DFT results

The reaction NH2* → NH2(g) (desorption of a radical) at a surface Si atom on otherwise H-covered 4H-SiC(11-20) (a neighbouring C bears H, 1.07 nm² cell) was studied in rev-vdW-DF2//r²SCAN+rVV10 (remark: not checked against measurements), where its energy cost of desorption equals 4.52 eV.
Within rev-vdW-DF2//r²SCAN+rVV10, the reaction H* → H(g) (desorption of a radical) at a surface C atom on H-covered diamond(111) (0.88 nm² surface cell) (remark: not checked against measurements) is found to have an energy cost of desorption of 4.55 eV.
Within r²SCAN+rVV10, the reaction CH3* → CH3(g) (desorption of a radical) at a surface Ga atom on otherwise clean GaAs(110) (a neighbouring As bears nothing, 1.35 nm² cell) (remark: not checked against measurements) is found to have an energy cost of desorption of 1.35 eV.
The reaction H* → H(g) (desorption of a radical) at a surface Al atom on otherwise clean AlAs(110) (a neighbouring As bears nothing, 1.36 nm² cell) was studied in r²SCAN+rVV10 (remark: not checked against measurements), where its energy cost of desorption equals 1.65 eV.